HfTe₂ (No. 164), [11̄00] axis strained uniaxially by -4.5% | LDA+SOC | calculated energy gap 0.00 eV
Zr₂TiPdSi₄ (No. 6) | PBEsol | calculated energy gap 0.00 eV
In₃PAs₂ (No. 119), biaxially strained by +1.5% in the (001) plane | GFN1-xTB (tight binding) | cell volume per atom 27.8 Å3/atom
WRuN₂ (No. 194) | PET-MAD-S 1.6 (machine-learned potential) | G_Hill 85.17 GPa | VRH-averaged elastic modulus E 233.9 GPa | C11 406.8 GPa | C12 252.1 GPa | C13 254.1 GPa | C33 435.7 GPa
ZrSnS₄ (No. 10), under an applied pressure of 2 GPa | PBE+D3(BJ) (remark: without LO-TO splitting) | ω_max(Γ) 335 cm-1
LaNiSi (No. 109), biaxially strained by -1% in the (001) plane | PBEsol | electronic DOS in a window of about ±0.2 eV centered on the Fermi energy 0.729 states/eV per atom
BaCaTi₂O₆ (No. 123), under an applied pressure of 12 GPa | r2SCAN | conduction-band effective mass 0.59 m_e
Ba₂CoMoO₆ (No. 225) | HSEsol (remark: not the ground state) | net spin moment 0.30 μB/atom
BeCd4Zn3Te8 (Pm), -1% biaxial strain in the (100) plane | PET-MAD-S 1.6 (machine-learned potential) | cell volume per atom 30.5 Å3/atom
In₅NSb₄ (No. 160) | PET-OMat-S (machine-learned potential) (remark: without LO-TO splitting) | ω_max(Γ) 462 cm-1
Al₄P₃As (No. 115), biaxially strained by +1.5% in the (001) plane | PBE (remark: doubtful) | conduction-band effective mass 0.34 m_e
Ni₆GeSi (No. 123), biaxially strained by -3% in the (001) plane | PBEsol | cell volume per atom 10.4 Å3/atom
Fe₂CoMn (No. 160) | PET-OMat-S (machine-learned potential) | G_Hill 109.2 GPa | VRH-averaged elastic modulus E 251.2 GPa | C11 309.2 GPa | C12 39.07 GPa | C13 -3.47 GPa | C33 396.9 GPa
PbSrHfTiO₆ (No. 25), using the BaSrHfTiO₆ cell parameters | HSE06 | calculated Eg (direct) 4.424 eV
Ba2ScNbO6 (P4/mmm) | MACE-MPA-0 (machine-learned potential) | enthalpy of formation -3.17 eV atom⁻¹
CaHgF₃ (No. 161) | PBE | enthalpy of formation -2.72 eV atom⁻¹